Calculated properties

CsK₂PuO₅ in No. 71 by r2SCAN+U => mean Bader atomic volume of cesium 34.8 Å3, mean Bader atomic volume of potassium 20.1 Å3, mean Bader atomic volume of plutonium 12.9 Å3, mean Bader atomic volume of oxygen 16.4 Å3